## A15 V3Sn in Pm-3n, -1% uniaxial strain along [110]
HSE06 results
remark: without LO-TO splitting
highest-frequency Γ mode without LO–TO splitting: 270 cm-1

## rhombohedral CuAl4GaO8 in R3m, no. 160
MACE-MPA-0 (machine-learned potential) results
formation enthalpy: -2.57 eV atom⁻¹

## cubic NbRuMo2 in F-43m, no. 216
r2SCAN results
average volume per atom: 15.7 Å3/atom

## trigonal CaNi2AgZn2 in P-3m1, no. 164, on the lattice of CaAu2AgZn2
PBEsol results
electronic DOS in a window of about ±0.2 eV centered on the Fermi energy: 0.581 states/eV per atom

## tetragonal Cs2ZnO2 in I4/mmm, no. 139
PET-OMat-S (machine-learned potential) results
Hill-averaged shear modulus GH: 8.39 GPa
VRH Young's modulus: 22.08 GPa
elastic tensor component C11: 24.47 GPa
elastic tensor component C12: 12.52 GPa
elastic tensor component C13: 16.60 GPa
elastic tensor component C33: 53.99 GPa

## trigonal SrBi2S6 in P-31m, no. 162, +2% uniaxial strain along [1-100]
r2SCAN+SOC results
average volume per atom: 28.2 Å3/atom

## monoclinic RhPt5 in C2/m, no. 12, +3.6% uniaxial strain along [100]
HSE06 results
calculated band gap: 0.00 eV

## SrThBr6 in R-3, +1% biaxial strain in the (0001) plane
SCAN results
calculated Eg^dir: 4.443 eV

## monoclinic ordered In0.25Al0.5Ga0.25P0.25Sb0.75 in Cm, no. 8
PBEsol results
remark: doubtful: the gap is so narrow that the bands may be inverted
electron band mass: 0.14 mₑ

## tetragonal Ir3Zn in I4/mmm, no. 139
r2SCAN results
average volume per atom: 14.0 Å3/atom

## monoclinic Li2SiTe3 in Cc, no. 9
PBEsol results
electron band mass: 1.12 mₑ

## trigonal MoRuIrO6 in P3m1, no. 156, -0.5% biaxial strain in the (0001) plane
r2SCAN results
average volume per atom: 9.6 Å3/atom

## hexagonal Zr3AuAl3Si2 in P-62m, no. 189
HSE12s+SOC results
calculated band gap: 0.00 eV

## Ta3Al5 in Pmmm
LDA+SOC results
calculated band gap: 0.00 eV

## tetragonal LiSrP in P4/nmm, no. 129
HSE06 results
remark: without LO-TO splitting
highest-frequency Γ mode without LO–TO splitting: 416 cm-1

## tetragonal Tl2SeI4 in I4/mmm, no. 139
optB88-vdW results
remark: without LO-TO splitting
highest-frequency Γ mode without LO–TO splitting: 137 cm-1

## tetragonal Ti5CuAl4 in P4/mmm, no. 123
HSEsol results
electronic DOS in a window of about ±0.2 eV centered on the Fermi energy: 0.560 states/eV per atom

## trigonal MoTaC2 in P3m1, no. 156
r2SCAN results
average volume per atom: 12.6 Å3/atom

## NiTe in R3m, on the lattice of PdTe
r2SCAN results
lowest q = 0 optical phonon frequency ν_opt (minus sign if imaginary): 66.52 cm-1

## CaAl2C2 in P-3m1, -1.2% biaxial strain in the (0001) plane
r2SCAN results
strain energy per atom: 4.414 meV/atom
mean biaxial stress (tension positive): -4.530 GPa

## tetragonal MgMnNi4Au2N2 in I4/mmm, no. 139, -3% biaxial strain in the (100) plane, other dimensions held
vdW-DF-cx results
remark: not the ground state
calculated band gap: 0.00 eV

## tetragonal ordered Sc0.5Al0.5N in P-4m2, no. 115, at 1.5 GPa
B3LYP results
calculated band gap: 3.91 eV

## hexagonal TeAsBr in P6_3mc, no. 186, on the lattice of TeAsCl
HSE06+D3 results
remark: without LO-TO splitting
highest-frequency Γ mode without LO–TO splitting: 256 cm-1

## orthorhombic Y2RhAuAl4 in Amm2, no. 38
r2SCAN results
electron-phonon resistivity at 300 K: 30.2 μΩ cm